First-principles data

hydroxylated monoclinic HfO2(-111), with 2.3 terminal OH and 2.3 bridging OH per nm², surface Hf atom (bonded to 6 O, and to N of the adsorbate; 1.8 Å below the adsorbate-free surface's top heavy atom) beside the adsorbed product of the step O-Hf(NEtMe)3* → O-HfH(NEtMe)2* + MeN=CHMe (earlier: Hf(NEtMe)4 binds at O-H and loses NEtMe as HNEtMe), coverage 0.76 per nm² by r2SCAN ΔSCF on r2SCAN+rVV10 geometries (remark: its lab check passed, but had no case like this; the product may have lower forms; less sure for a transition metal in a compound) -> ΔBE(Hf 4f7/2) vs. the substrate peak 0.03 eV, Hf 4f7/2 core-level shift excluding final-state screening, relative to the same line of the substrate 0.05 eV, Hf 4f7/2 final-state shift vs. the substrate line -0.02 eV